compound  symmetry  method  result
trigonal VTi3C2Sb2  P3m1, no. 156  r2SCAN  states at the Fermi level per eV per atom of its element (Ti 3d) 0.68; states at the Fermi level per eV per atom of its element (V 3d) 0.60; states at the Fermi level per eV per atom of its element (C 2p) 0.066; states at the Fermi level per eV per atom of its element (Sb 5s) 0.022; states at the Fermi level per eV per atom of its element (Sb 5p) 0.25
cubic AlMg6O8  Fm-3m, no. 225  r2SCAN  states at the Fermi level per eV per atom of its element (Al 3p) 0.013; states at the Fermi level per eV per atom of its element (O 2p) 0.72
tetragonal GaIr4Nb3  P4/mmm, no. 123  r2SCAN  states at the Fermi level per eV per atom of its element (Nb 4d) 0.97; states at the Fermi level per eV per atom of its element (Ir 5d) 0.36; states at the Fermi level per eV per atom of its element (Ga 4s) 0.013; states at the Fermi level per eV per atom of its element (Ga 4p) 0.10
Tl3Mn2HfSe6  C2/m  r²SCAN+rVV10  states at the Fermi level per eV per atom of its element (Tl 6s) 0.095; states at the Fermi level per eV per atom of its element (Tl 6p) 0.058; states at the Fermi level per eV per atom of its element (Mn 3d) 0.34; states at the Fermi level per eV per atom of its element (Hf 5d) 0.15; states at the Fermi level per eV per atom of its element (Se 4p) 0.41
TaNb2Rh5  Pbam  r2SCAN  states at the Fermi level per eV per atom of its element (Ta 5d) 1.23; states at the Fermi level per eV per atom of its element (Nb 4d) 0.92; states at the Fermi level per eV per atom of its element (Rh 4d) 0.59
MoCo2Rh  Cmcm  r2SCAN  states at the Fermi level per eV per atom of its element (Mo 4d) 0.44; states at the Fermi level per eV per atom of its element (Co 3d) 0.50; states at the Fermi level per eV per atom of its element (Rh 4d) 0.38
orthorhombic Au5Y6  Immm, no. 71  r2SCAN  states at the Fermi level per eV per atom of its element (Y 4d) 0.80; states at the Fermi level per eV per atom of its element (Au 5d) 0.088
tetragonal CuPt4La2As3  P-4m2, no. 115  r2SCAN  states at the Fermi level per eV per atom of its element (La 5d) 0.51; states at the Fermi level per eV per atom of its element (La 4f) 0.095; states at the Fermi level per eV per atom of its element (Pt 5d) 0.33; states at the Fermi level per eV per atom of its element (Cu 3d) 0.12; states at the Fermi level per eV per atom of its element (As 4s) 0.049; states at the Fermi level per eV per atom of its element (As 4p) 0.33